{"compound": "AsNbO4", "space_group": "P-1", "system": "nickel at the arsenic position (Ni_As), 1 in 6", "method": "HSE06 hybrid DFT", "remark": "doubtful: it includes the strain energy of another functional's geometry", "substitutional energy [eV]": 2.23}
{"compound": "TiPt2S5Se", "space_group": "P3m1", "system": "Sb substituting for Se, 1 in 4", "method": "r2SCAN+D3(BJ)", "substitutional energy [eV]": 1.89}
{"compound": "Sc4Rh2Ga", "space_group": "R-3m", "system": "zinc at the gallium position (Zn_Ga), 1 in 4", "method": "optB86b-vdW", "remark": "doubtful: it includes the strain energy of another functional's geometry", "substitutional energy [eV]": 0.56}
{"compound": "Al2B4N5As", "space_group": "R3", "system": "zinc at the aluminum position (Zn_Al) (site 2 of 2), 1 in 8", "method": "HSE06 hybrid DFT", "remark": "doubtful: it includes the strain energy of another functional's geometry", "substitutional energy [eV]": 3.78}
{"compound": "Zr3Ga5", "space_group": "Cmcm", "system": "titanium at the zirconium position (Ti_Zr) (9-fold site), 1 in 12", "method": "r2SCAN meta-GGA", "substitutional energy [eV]": 0.50}
{"compound": "Ti4SnPN2", "space_group": "P-6m2", "system": "niobium at the titanium position (Nb_Ti) (site 2 of 2), 1 in 16", "method": "r2SCAN meta-GGA", "substitutional energy [eV]": 1.07}
{"compound": "MgSc2Ru4Al", "space_group": "P4/mmm", "system": "tin at the aluminum position (Sn_Al), 1 in 4", "method": "r2SCAN+SOC", "remark": "doubtful: it includes the strain energy of another functional's geometry", "substitutional energy [eV]": 0.48}
{"compound": "YHfB4", "space_group": "P-3m1", "system": "Ti substituting for Hf, 1 in 9", "method": "PET-OMat-S (machine-learned potential)", "substitutional energy [eV]": 0.32}
{"compound": "Y2Sc3InN6", "space_group": "Pmmm", "system": "Cd substituting for In, 1 in 4", "method": "r2SCAN+D3(BJ)-ATM", "substitutional energy [eV]": 1.31}
{"compound": "TiRu2Ni2Al3", "space_group": "Cm", "system": "molybdenum at the titanium position (Mo_Ti), 1 in 4", "method": "PET-OMAD-S (machine-learned potential)", "substitutional energy [eV]": 2.09}
{"compound": "Y4IrTe3", "space_group": "Cmmm", "system": "Sc substituting for Y (next to 2 Ir and 4 Te), 1 in 16", "method": "GGA-PBEsol", "substitutional energy [eV]": 0.45}
{"compound": "V12AuSi3", "space_group": "Pmmm", "system": "Mn substituting for V (site 4 of 5), 1 in 24", "method": "MACE-MPA-0 (machine-learned potential)", "substitutional energy [eV]": 0.11}